With MACE-MPA-0 (machine-learned potential), we obtain for TiTaCu (space group P4/nmm) a C44 of 64.30 GPa, a ν_VRH of 0.358, a longitudinal acoustic velocity (polycrystalline average) of 4.713 km/s, a transverse wave speed cT in a polycrystalline solid of 2.219 km/s and a θD from elastic constants of 296.7 K.

Calculations on Nb₂RuCo₃ (space group P6₃/mmc) with PET-OMat-S (machine-learned potential) yield a C44 of 69.74 GPa, a ν_VRH of 0.325, a longitudinal acoustic velocity (polycrystalline average) of 5.901 km/s, a transverse wave speed cT in a polycrystalline solid of 3.003 km/s and a θD from elastic constants of 422.1 K.

Calculations on Mn₂Fe₂Co (space group R3̄m) with MACE-MPA-0 (machine-learned potential) yield a C44 of 57.30 GPa, a ν_VRH of 0.334, a longitudinal acoustic velocity (polycrystalline average) of 5.350 km/s, a transverse wave speed cT in a polycrystalline solid of 2.672 km/s and a θD from elastic constants of 399.1 K.

Calculations on Zr5C2N3 (space group I4/mmm) with MACE-MPA-0 (machine-learned potential) yield a C44 of 145.6 GPa, a ν_VRH of 0.237, a longitudinal acoustic velocity (polycrystalline average) of 8.312 km/s, a transverse wave speed cT in a polycrystalline solid of 4.881 km/s and a θD from elastic constants of 691.9 K.